Simulation summary

Crystal, Space group, Theory, Remark, Mixing energy relative to CaAs2 and CaP2 in the P21/m structure [meV per atom]
CaAsP, #6, AM05, doubtful: it includes the strain energy of another functional's geometry, 26.51